crystal; case; theory; final-state length of the newly formed Ge–H bond [Å]
Ge(111), with one H on each top Ge atom; etch step (*Ge)SiH(OH)2 + HF(g) → *GeH + SiHF(OH)2(g) (HF breaking the last Si-Ge back bond), 1.25 nm² cell; r2SCAN+rVV10; 1.54